* the gas-phase addition WO2Cl2 + HI → WO(OH)Cl2I: PW6B95-D3(BJ)//ωB97X-D3(BJ) (remark: not checked against measurements; part of the path wasn't followed, so the barrier may be higher) activation enthalpy at 298 K (from separated reactants, singlet path) 40.8 kJ/mol
* the gas-phase reaction Ga(OEt)3 → GaH(OEt)2 + MeCHO: ωB97M(2)//PBE0-D3(BJ) (remark: not checked against measurements) activation enthalpy at 298 K (one step) 154.2 kJ/mol
* gas-phase reaction SiH3(NSi2H6) + H2O → SiH3(OH) + disilazane, NSi2H6: disilylamido: r2SCAN-D4//PBE0-D3(BJ) (remark: not checked against measurements; the barrier from the reactants' complex may be much higher) activation enthalpy at 298 K (one step, from separated reactants) 93.6 kJ/mol
* gas-phase reaction SnH3I → SnH2 + HI: ωB97M-V//PBE0-D3(BJ) (remark: not checked against measurements) activation enthalpy at 298 K (one step) 186.9 kJ/mol, Gibbs energy of activation at 298 K and 1 bar (one step) 183 kJ/mol, Gibbs energy of activation at 500 K and 1 bar (one step) 181 kJ/mol, Gibbs energy of activation at 700 K and 1 bar (one step) 178 kJ/mol
* gas-phase reaction Sn(NMe2)4 → SnH(NMe2)3 + MeN=CH2: PBE0-D3(BJ) (remark: not checked against measurements) activation enthalpy at 298 K (one step) 222.5 kJ/mol, activation entropy at 298 K and 1 bar (one step) 7 J/(mol K)
* gas-phase reaction AsH2(tBu) → AsH + isobutane: CCSD(T)//PBE0-D3(BJ) (remark: not checked against measurements; the products need a change of spin) activation enthalpy at 298 K (one step) 201.8 kJ/mol
* gas-phase reaction Ta(NEt)(OtBu)3 → Ta(NEt)(OH)(OtBu)2 + Me2C=CH2: PBE0-D3(BJ) (remark: not checked against measurements) activation enthalpy at 298 K (one step) 229.5 kJ/mol, activation entropy at 298 K and 1 bar (one step) 12 J/(mol K)
* gas-phase reaction SiH2I2 + HF → SiH2FI + HI: r2SCAN-D4//PBE0-D3(BJ) (remark: not checked against measurements; the barrier from the reactants' complex may be much higher) activation enthalpy at 298 K (one step, from separated reactants) 86.9 kJ/mol